| Crystal | Symmetry | Theory | Remark | Energy relative to the composition-weighted average of SnO2 and WO2 in their P42/mnm forms [meV/atom] |
|---|---|---|---|---|
| SnW3O8 | Immm | PBEsol | doubtful: the cell and its end members may not have kept one structure | 101.8 |